- AlSc₂C MAX phase (0001) surface: PBEsol E_surf 1.31 J m-2
- Pd₅Co₃Fe₂ (1 0 5) surface (P4/mmm): r²SCAN E_surf 1.97 J m-2
- NbBiO₄ (1 0 0) surface (P2/c): r²SCAN E_surf 0.57 J m-2
- Ga₂CuLi₄SbS₈ (1 0 3) surface (P-42m): r²SCAN (remark: may be polar) E_surf 0.55 J m-2
- Rh₄Co₃Ge (1 0 1) surface (I4/mmm): r²SCAN E_surf 1.79 J m-2
- Zn₇NiLi₂₄P₄ (0001) surface (P3m1), no spin: PBEsol E_surf 0.65 J m-2
- Mg2SnSiP4 (Pc), (230) surface: r²SCAN+rVV10 (remark: may be polar) E_surf 0.99 J m-2
- Ta₇N₉ (01-12) surface (P321): r²SCAN E_surf 1.94 J m-2
- GeNb₂Te₄ (0 0 1) surface (C2/m): r²SCAN+rVV10 E_surf 0.20 J m-2
- Hf₂Pb₃O₁₀ (2 0 1) surface (P2₁/c): r²SCAN E_surf 1.19 J m-2
- CO₂TeF₆ (10-11) surface (R-3): r²SCAN+rVV10 E_surf 0.10 J m-2
- RuHfTe (1 0 0) surface (F-43m): r²SCAN E_surf 1.69 J m-2